Computed values

| Compound | System | Functional | Remark | Result |
|---|---|---|---|---|
| β-Si3N4(0001) with 6.0 NH2 and 6.0 NH per nm² | C atom (in C7H9Ru; bonded to 2 H and 2 C) of the adsorbed product of the step N-H* + Ru(EtCp)2 → N-Ru(EtCp)* + EtCpH, coverage 0.67 per nm² | HSE06 ΔSCF on r2SCAN+rVV10 geometries | its lab check passed, but had no case like this; the product may have lower forms | C 1s BE (vs. E_vac of the adsorbate-free surface, one-point calibration to experiment) 289.45 eV |
| hydroxylated (-111) face of monoclinic-phase HfO2 bearing 2.3 terminal and 2.3 bridging OH groups per square nanometer | C atom (in C6H17HfN2; bonded to 3 H and C; one of 2 alike) of the adsorbed product of the step O-Hf(NEtMe)3* → O-HfH(NEtMe)2* + MeN=CHMe (earlier: Hf(NEtMe)4 binds at O-H and loses NEtMe as HNEtMe), coverage 0.76 per nm² | r2SCAN ΔSCF on r2SCAN+rVV10 geometries | its lab check passed, but had no case like this; the product may have lower forms | C 1s BE (vs. E_vac of the adsorbate-free surface, one-point calibration to experiment) 289.98 eV |
| clean (110) surface of molybdenum | C atom (in C3H9Si; bonded to 3 H and Si) of the adsorbed product of the step SiMe3(NMe2) → SiMe3* + NMe2*, coverage 0.89 per nm² | PBEsol ΔSCF on r2SCAN+rVV10 geometries | its lab check passed, but had no case like this; the product may have lower forms | C 1s XPS peak position on a Fermi-referenced binding-energy scale calibrated with one measured line 283.97 eV |
| α-cristobalite SiO2(101) with 4.9 single silanols per nm² | C atom (in C3H7Cl2Si; bonded to 3 H and C) of the adsorbed product of the step O-H* + Si(nPr)Cl3 → O-Si(nPr)Cl2* + HCl, coverage 0.61 per nm² | r2SCAN ΔSCF on r2SCAN+rVV10 geometries | its lab check passed, but had no case like this; the product may have lower forms | C 1s BE (vs. E_vac of the adsorbate-free surface, one-point calibration to experiment) 290.14 eV |
| ZrO2(-111) (monoclinic, hydroxylated, bridging OH at 4.5 nm⁻²) | C atom (in C9H24N3Zr; bonded to 3 H and C; one of 3 alike) of the adsorbed product of the step O-H* + Zr(NEtMe)4 → O-Zr(NEtMe)3* + HNEtMe, coverage 0.75 per nm² | HSE06 ΔSCF on r2SCAN+rVV10 geometries | its lab check passed, but had no case like this; the product may have lower forms | C 1s BE (vs. E_vac of the adsorbate-free surface, one-point calibration to experiment) 289.25 eV |
| bare W(110) | C atom (in CH3; bonded to 3 H, and to 3 W of the surface) of the adsorbed product of the step AlMe3 → AlMe2* + Me*, coverage 0.88 per nm² | PBEsol ΔSCF on r2SCAN+rVV10 geometries | its lab check passed, but had no case like this; the product may have lower forms | C 1s XPS peak position on a Fermi-referenced binding-energy scale calibrated with one measured line 284.63 eV |
| clean RuAl(110) surface | C atom (bonded to 3 H, and to Al and 2 Ru of the surface) of intact adsorbed CH3, coverage 1.00 per nm² | RPBE ΔSCF on r2SCAN+rVV10 geometries | its lab check passed, but had no case like this | C 1s XPS peak position on a Fermi-referenced binding-energy scale calibrated with one measured line 284.14 eV |
| Ir(111) with one fcc-bound O atom per four top-layer Ir atoms (2×2 periodicity) | C atom (in CO; bonded to O, and to 3 Ir of the surface) of reacted Mo(CO)6 (split into C5MoO5 (on Ir and O) and CO (on Ir)), coverage 0.98 per nm² | r2SCAN ΔSCF on r2SCAN+rVV10 geometries | its lab check passed, but had no case like this; other products may be lower | C 1s XPS peak position on a Fermi-referenced binding-energy scale calibrated with one measured line 285.49 eV |
| bare (0001) surface of α-Al2O3 | C atom (bonded to 3 H and C, and to Al of the surface) of intact adsorbed GaEt3, coverage 0.73 per nm² | r2SCAN ΔSCF on r2SCAN+rVV10 geometries | its lab check passed, but had no case like this; at best metastable, as a reacted form is lower | C 1s BE (vs. E_vac of the adsorbate-free surface, one-point calibration to experiment) 290.78 eV |
| clean (0001) surface of ruthenium | C atom (bonded to 3 H and C) of intact adsorbed BuSH, coverage 0.99 per nm² | r2SCAN ΔSCF on r2SCAN+rVV10 geometries | its lab check passed, but had no case like this; at best metastable, as a reacted form is lower; the hole is probably overscreened in this small cell | C 1s XPS peak position on a Fermi-referenced binding-energy scale calibrated with one measured line 284.78 eV |
| p(2×2) asymmetric-dimer reconstruction of clean Ge(100) | C atom (in CH3; bonded to 3 H, and to Ge of the surface) of reacted AlMe3 (split into C2H6Al (on Ge) and CH3 (on Ge)), coverage 0.78 per nm² | PBEsol ΔSCF on r2SCAN+rVV10 geometries | its lab check passed, but had no case like this; other products may be lower | C 1s BE (vs. E_vac of the adsorbate-free surface, one-point calibration to experiment) 288.59 eV |
| clean TiN(100) surface | C atom (in C3H5O2; bonded to 2 H and 2 C) of reacted EtCOOH (split into C3H5O2 (on Ti) and H (on Ti)), coverage 0.86 per nm² | PBEsol ΔSCF on r2SCAN+rVV10 geometries | its lab check passed, but had no case like this; other products may be lower; the hole is probably overscreened in this small cell; a charge-transfer final state, so the main line may lie higher | C 1s XPS peak position on a Fermi-referenced binding-energy scale calibrated with one measured line 286.10 eV |